First-principles data

We ran HSE06 on r²SCAN geometries on a Ga atom (bonded to 4 O at 1.85 to 1.95 Å) in a-InGaZnO₄ model prepared by cooling at 3 K/ps (quenched sample no. 7, free of defects) (remark: such values missed their lab check; a learned potential made the glass) and found that its ⁷¹Ga NMR quadrupolar coupling parameter C_Q is -13.8 MHz.

We ran HSE06 on r²SCAN geometries on a Ga atom (with a share of the trapped electrons; neighbours O at 1.86, 1.87 and 1.93 Å; nearest metal Ga at 2.39 Å; 2.81 Å from the defect) at interstitial H (charge -1; as a hydroxyl; nearest metals Ga at 2.5 Å, Ga at 2.5 Å, Ga at 2.8 Å, Ga at 3.0 Å and Ga at 3.0 Å) in amorphous-phase Ga₂O₃ (remark: such values missed their lab check; a learned potential made the glass; metals trap two of the electrons, and in HSE06 such forms are almost never as stable as charge +1; includes a lasting rearrangement of the glass) and found that its ⁷¹Ga NMR quadrupolar coupling parameter C_Q is -29.7 MHz and its η (EFG) is 0.66.

When a Ga atom (bonded to 5 O; to 4 O without the defect; 2.35 Å from the defect) at interstitial H (charge +1; as a hydroxyl; nearest metals Ga at 2.4 Å, Zn at 2.6 Å, In at 2.6 Å, Ga at 2.7 Å and Zn at 2.9 Å) in amorphous oxide with a metal composition of In:Ga:Zn = 1:3:2 is calculated with LAK on r²SCAN geometries (remark: such values missed their lab check; a learned potential made the glass), the ⁷¹Ga NMR quadrupolar coupling parameter C_Q is -12.6 MHz.

When a Ga atom (bonded to 5 O; 3.29 Å from the defect) at interstitial H (charge -1; as a hydroxyl; nearest metals Ga at 2.4 Å, Ga at 2.5 Å, Ga at 2.9 Å, In at 3.1 Å and Ga at 3.3 Å) in amorphous oxide with a metal composition of In:Ga:Zn = 1:4:1 is calculated with r2SCAN (remark: such values missed their lab check; a learned potential made the glass; metals trap two of the electrons, and in HSE06 such forms are almost never as stable as charge +1), the ⁷¹Ga NMR quadrupolar coupling parameter C_Q is 15.8 MHz and the η (EFG) is 0.23.